Calculated properties

1. FePTe3, sheet: RPBE conduction band minimum below the vacuum level 4.53 eV
2. orthorhombic FeSb2(010) (Pnnm, no. 58), film thickness 6.5 Å: WC workfunction 4.62 eV
3. monoclinic O5Ta2 (Cm, no. 8): r2SCAN unit-cell parameter a 12.65 Å, lattice constant b 6.989 Å, lattice parameter c 7.148 Å, volumetric mass density 8.202 g/cc, average nearest-neighbor distance 1.934 Å, lattice angle β of the conventional cell 121.8 degrees; vs expt.: O5Ta2 (phase not stated): density = 8.2 g/cm³ (printed as specific gravity)
4. tetragonal AsInNi6 (P4/mmm, no. 123): PBE unit-cell parameter a 3.671 Å, lattice parameter c 7.306 Å